Task: estimate the PET-OMAD-S (machine-learned potential) result for MgSc3C (Pm-3m).
Answer: isotropic shear modulus μ (Hill approximation) 58.00 GPa, polycrystalline Young's modulus (Hill) 141.6 GPa, stiffness matrix element C11 171.0 GPa, stiffness matrix element C12 41.38 GPa, stiffness matrix element C44 53.86 GPa and ν_H 0.221

Q: What does PET-OMat-S (machine-learned potential) give for PbGe13 (I-4m2)?
A: The isotropic shear modulus μ (Hill approximation) is 34.26 GPa, the polycrystalline Young's modulus (Hill) is 84.28 GPa, the stiffness matrix element C11 is 101.7 GPa, the stiffness matrix element C12 is 17.72 GPa, the stiffness matrix element C13 is 36.14 GPa and the stiffness matrix element C33 is 84.60 GPa.

Task: estimate the PET-OMat-S (machine-learned potential) result for Zr4Fe2Pd2Bi3Sb (C2).
Answer: isotropic shear modulus μ (Hill approximation) 55.67 GPa, polycrystalline Young's modulus (Hill) 144.4 GPa, ν_H 0.297, aggregate compressional wave velocity V_P 4.534 km/s, transverse wave speed c_T in a polycrystalline solid 2.438 km/s and Debye temperature (elastic) 292.6 K

Q: What does PET-MAD-S 1.6 (machine-learned potential) give for BaLa2Cu (P4mm)?
A: The isotropic shear modulus μ (Hill approximation) is 11.06 GPa, the polycrystalline Young's modulus (Hill) is 28.87 GPa, the stiffness matrix element C11 is 46.74 GPa, the stiffness matrix element C12 is 12.42 GPa, the stiffness matrix element C13 is 17.55 GPa and the stiffness matrix element C33 is 34.41 GPa.

Task: estimate the DFT-PBEsol result for ordered Rb0.5K0.5ZnF3 (Fm-3m).
Answer: isotropic shear modulus μ (Hill approximation) 37.35 GPa, polycrystalline Young's modulus (Hill) 96.99 GPa, highest Γ-point phonon frequency of the simulation cell 504.3 1/cm, mixing energy relative to KZnF3 and RbZnF3 in the Pm-3m structure 1.213 meV/atom, ν_H 0.298 and aggregate compressional wave velocity V_P 5.362 km/s

Q: What does PET-MAD-S 1.6 (machine-learned potential) give for Mg6ZnSe3Te4 (R3m)?
A: The isotropic shear modulus μ (Hill approximation) is 16.11 GPa, the polycrystalline Young's modulus (Hill) is 42.81 GPa, the stiffness matrix element C11 is 67.95 GPa, the stiffness matrix element C12 is 30.25 GPa, the stiffness matrix element C13 is 26.20 GPa and the stiffness matrix element C33 is 73.52 GPa.

Q: What does PET-MAD-S 1.6 (machine-learned potential) give for SrMgZn2Ge2 (P-3m1)?
A: The isotropic shear modulus μ (Hill approximation) is 28.59 GPa, the polycrystalline Young's modulus (Hill) is 72.32 GPa, the stiffness matrix element C11 is 130.3 GPa, the stiffness matrix element C12 is 34.70 GPa, the stiffness matrix element C13 is 29.75 GPa and the stiffness matrix element C33 is 54.61 GPa.

Task: estimate the PET-OMAD-S (machine-learned potential) result for SrPd4Ag (F-43m).
Answer: isotropic shear modulus μ (Hill approximation) 41.29 GPa, polycrystalline Young's modulus (Hill) 110.6 GPa, stiffness matrix element C11 161.2 GPa, stiffness matrix element C12 91.38 GPa, stiffness matrix element C44 46.17 GPa and ν_H 0.339

Task: estimate the PET-OMat-S (machine-learned potential) result for Lu4N2S2Se (C2/m).
Answer: isotropic shear modulus μ (Hill approximation) 46.13 GPa, polycrystalline Young's modulus (Hill) 116.2 GPa, ν_H 0.260, aggregate compressional wave velocity V_P 4.256 km/s, transverse wave speed c_T in a polycrystalline solid 2.425 km/s and Debye temperature (elastic) 293.3 K

Task: estimate the DFT (LDA) result for Hg3ZnS2Te2 (Amm2).
Answer: isotropic shear modulus μ (Hill approximation) 15.00 GPa, polycrystalline Young's modulus (Hill) 41.35 GPa, highest Γ-point phonon frequency of the simulation cell 261.1 1/cm, ν_H 0.378, aggregate compressional wave velocity V_P 3.200 km/s and transverse wave speed c_T in a polycrystalline solid 1.418 km/s

Q: What does MACE-MPA-0+D3(BJ) (machine-learned potential) give for BaMgC2O6 (R-3)?
A: The isotropic shear modulus μ (Hill approximation) is 31.34 GPa, the polycrystalline Young's modulus (Hill) is 81.73 GPa, the stiffness matrix element C11 is 176.1 GPa, the stiffness matrix element C12 is 65.41 GPa, the stiffness matrix element C13 is 44.05 GPa and the stiffness matrix element C33 is 62.35 GPa.

Task: estimate the DFT-PBEsol result for CuBiHfS4 (Imma).
Answer: isotropic shear modulus μ (Hill approximation) 32.18 GPa, polycrystalline Young's modulus (Hill) 84.62 GPa, ν_H 0.315, aggregate compressional wave velocity V_P 4.307 km/s and transverse wave speed c_T in a polycrystalline solid 2.240 km/s